DFT results

r2SCAN gives TiSi<sub>2</sub> (titanium disilicide) (Fddd, orthorhombic) (C54 phase, b < a < c) a Bader charge of Ti (on the site beside 10 Si) of 1.22 e and a Bader charge of Si (on the site beside 5 Si and 5 Ti) of -0.61 e.